Calculated properties

According to rev-vdW-DF2, a cluster of 6 magnesium atoms on a silanized, (101)-oriented α-cristobalite SiO$_2$ substrate with 2.4 trimethylsilyloxy and 2.4 OH groups per square nanometre (most stable structure located, not reacted with the substrate) (remark: the same calculation in r2SCAN+rVV10 missed its lab check; may include a change of the surface itself; an atom lies within the surface; includes a change of depth between the clusters; rests on an intact structure that is metastable against reacting with the surface) has an energy to split into adsorbed clusters of 4 and 2 atoms of 0.66 eV.